Computed values

Na$_4$WSe$_4$S (Pnma) by r2SCAN+rVV10 => E$_{form}$ -0.94 eV/atom